1. Ti$_5$Ge$_2$Sb (I4/mcm, #140), neutral titanium self-interstitial ($\mathrm{Ti_{i}}$), 32-atom supercell, referenced to the pure elements: r²SCAN ΔE$_f$ 3.28 eV
2. RbBe$_4$As$_3$ (P4/mmm, #123), neutral rubidium vacancy ($\mathrm{V_{Rb}}$), 32-atom supercell, referenced to the pure elements: HSE06 (remark: doubtful: it includes the strain energy of another functional's geometry) ΔE$_f$ 2.09 eV
3. WSTe (P$\bar{6}$m2, #187), neutral tungsten vacancy ($\mathrm{V_{W}}$) (next to 6 S), 24-atom supercell, referenced to the pure elements: r²SCAN (remark: doubtful: it includes the strain energy of another functional's geometry) ΔE$_f$ 5.53 eV
4. AgAlGeS$_4$ (I$\bar{4}$, #82), neutral germanium vacancy ($\mathrm{V_{Ge}}$), 35-atom supercell, referenced to the pure elements: r²SCAN+D3(BJ)+SOC (remark: doubtful: it includes the strain energy of another functional's geometry) ΔE$_f$ 3.59 eV
5. PtTa2Se6, neutral Ta vacancy in a sheet, 27-atom cell, from the pure elements: BEEF-vdW (remark: doubtful: it includes the strain energy of another functional's geometry) ΔE$_f$ 4.63 eV
6. Nb$_4$AlC$_2$As (P$\bar{6}$m2, #187), neutral aluminum-on-arsenic antisite defect ($\mathrm{Al_{As}}$), 32-atom supercell, referenced to the pure elements: PBEsol ΔE$_f$ 1.12 eV
7. Mg$_3$CdZn$_2$Se$_6$ (Cm, #8), neutral fluorine in an interstitial position ($\mathrm{F_{i}}$), 36-atom supercell, referenced to the pure elements: PBEsol ΔE$_f$ -2.61 eV
8. CaIrSn$_3$ (I4mm, #107), neutral hydrogen in an interstitial position ($\mathrm{H_{i}}$), 25-atom supercell, referenced to the pure elements: r²SCAN ΔE$_f$ -0.03 eV
9. CaPd$_4$Al$_6$ (P$\bar{6}$m2, #187), neutral aluminum self-interstitial ($\mathrm{Al_{i}}$), 33-atom supercell, referenced to the pure elements: HSE06 (remark: doubtful: it includes the strain energy of another functional's geometry) ΔE$_f$ 1.18 eV
10. Sc4Sb3Se (Pmm2), neutral Sc-on-Sb antisite (site 1 of 3), 32-atom cell, from the pure elements: r²SCAN ΔE$_f$ 4.34 eV
11. GaAlBP3 (P3m1), neutral P vacancy (site 1 of 6), 48-atom cell, from the pure elements: r²SCAN+D3(BJ)-ATM ΔE$_f$ 3.61 eV
12. Ge7S2Se3Te2 (Cm), neutral S vacancy (site 2 of 2), 42-atom cell, from the pure elements: HSE06 (remark: doubtful: it includes the strain energy of another functional's geometry) ΔE$_f$ 1.81 eV
13. Au2Ga2Sb (P63/mmc), neutral Sb-on-Au antisite, 30-atom cell, from the pure elements: PBEsol ΔE$_f$ 0.90 eV
14. MnSbTe, neutral tellurium-on-antimony antisite defect ($\mathrm{Te_{Sb}}$) in a sheet, 36-atom supercell, referenced to the pure elements: MACE-MPA-0 (machine-learned potential) ΔE$_f$ -0.69 eV
15. Nb$_{13}$Au$_3$ (Pmmm, #47), neutral carbon in an interstitial position ($\mathrm{C_{i}}$), in the niobium-rich limit, using a cell of 32 atoms: PET-MAD-S 1.6 (machine-learned potential) ΔE$_f$ -0.08 eV
16. PdRh$_2$S$_4$ (I4$_1$/amd, #141), neutral sulfur-on-rhodium antisite defect ($\mathrm{S_{Rh}}$), 28-atom supercell, referenced to the pure elements: LDA (remark: doubtful: it includes the strain energy of another functional's geometry) ΔE$_f$ 1.40 eV
17. MgCd$_2$Zn$_4$Te$_7$ (R3m, #160), neutral oxygen in an interstitial position ($\mathrm{O_{i}}$), 42-atom supercell, referenced to the pure elements: SOGGA (remark: doubtful: it includes the strain energy of another functional's geometry) ΔE$_f$ -0.69 eV
18. Mg$_3$NbCo$_8$ (P3m1, #156), neutral cobalt vacancy ($\mathrm{V_{Co}}$) (site 4 of 4), 36-atom supercell, referenced to the pure elements: PBEsol ΔE$_f$ 1.75 eV
19. TaWS2Se2 (P3m1), neutral S-on-Se antisite (next to 3 W), 24-atom cell, from the pure elements: rev-vdW-DF2 ΔE$_f$ -0.56 eV
20. FeCoGa (I4mm, #107), neutral iron-on-cobalt antisite defect ($\mathrm{Fe_{Co}}$), 27-atom supercell, referenced to the pure elements: PBEsol ΔE$_f$ 0.03 eV
21. ZrSn4S2Se8 (P3m1), neutral Se-on-Sn antisite (site 1 of 4), 45-atom cell, from the pure elements: r²SCAN+D3(BJ) ΔE$_f$ 2.22 eV
22. RuPtO$_4$ (I4$_1$md, #109), neutral platinum vacancy ($\mathrm{V_{Pt}}$), 24-atom supercell, referenced to the pure elements: PET-OMat-S (machine-learned potential) ΔE$_f$ 2.00 eV
23. NbPtPd$_4$ (Cmmm, #65), neutral niobium vacancy ($\mathrm{V_{Nb}}$), 36-atom supercell, referenced to the pure elements: HSE06 (remark: doubtful: it includes the strain energy of another functional's geometry) ΔE$_f$ 3.01 eV
24. ZrVTe$_4$, neutral zirconium vacancy ($\mathrm{Vac_{Zr}}$) in a sheet, 36-atom supercell, referenced to the pure elements: r²SCAN ΔE$_f$ 4.66 eV
25. Sr$_2$Pt$_4$AlGe$_3$ (P$\bar{4}$m2, #115), neutral platinum vacancy ($\mathrm{V_{Pt}}$) (site 1 of 3), 30-atom supercell, referenced to the pure elements: r²SCAN ΔE$_f$ 1.25 eV
26. ZrWMoS$_6$, neutral molybdenum-on-sulfur antisite defect ($\mathrm{Mo_{S}}$) (next to 2 Mo and 1 W) in a sheet, 27-atom supercell, referenced to the pure elements: HSE06 (remark: doubtful: it includes the strain energy of another functional's geometry) ΔE$_f$ 3.59 eV
27. MnFeNi$_{14}$ (P4/mmm, #123), neutral manganese-on-nickel antisite defect ($\mathrm{Mn_{Ni}}$) (site 2 of 5), 32-atom supercell, referenced to the pure elements: PBEsol ΔE$_f$ -0.35 eV
28. NbWIr$_6$ (P$\bar{6}$m2, #187), neutral iridium vacancy ($\mathrm{V_{Ir}}$) (site 2 of 2), 24-atom supercell, referenced to the pure elements: HSE06 (remark: doubtful: it includes the strain energy of another functional's geometry) ΔE$_f$ 3.12 eV
29. In4GaAsSb4 (Imm2), neutral Sb vacancy (site 2 of 4), 30-atom cell, from the pure elements: PBEsol ΔE$_f$ 2.24 eV
30. MnFeAl12 (Amm2), neutral Al vacancy (next to 9 Al, 1 Fe and 1 Mn), 28-atom cell, from the pure elements: BEEF-vdW (remark: doubtful: it includes the strain energy of another functional's geometry) ΔE$_f$ 1.47 eV
31. Mg2IrCu3 (R-3m), neutral B interstitial, 24-atom cell, from the pure elements: rSCAN (remark: doubtful: it includes the strain energy of another functional's geometry) ΔE$_f$ 0.96 eV
32. ScZr3Pd12 (P4/mmm), neutral Zr vacancy (site 2 of 2), 32-atom cell, from the pure elements: BEEF-vdW (remark: doubtful: it includes the strain energy of another functional's geometry) ΔE$_f$ 4.02 eV